- Mg₂Y₂O₅ in #194, keeping the Mg₂Sc₂O₅ lattice: r2SCAN mean distance to the nearest neighbour 1.956 Å, mean distance from the Y site to its first shell of neighbours 2.139 Å
- MnCd₂ in #123: r2SCAN (remark: not the ground state) formation energy 0.1 eV per atom
- La₂MnZnAs₂S₂ in #115: TPSS net magnetic moment 0.0 μB per atom
- Ga₅AsSe₄ in #71: MACE-MPA-0 (machine-learned potential) (remark: without LO-TO splitting) highest zone-center phonon frequency 141 cm⁻¹
- CoPt₄Ni₂Cu in #99: HSE06 net magnetic moment 0.7 μB per atom
- Sc₂CuAgO₄ in #187: HSE06 bulk modulus 139 GPa
- hexagonal Ti₃Sn, (0001) in-plane biaxial strain of +1%: PBEsol volume 18 Å³ per atom
- ZrCo₂As₂ in #164, keeping the ZrCo₂P₂ lattice: revTPSS density of states within about 0.2 eV of the Fermi level 0.818 states/eV per atom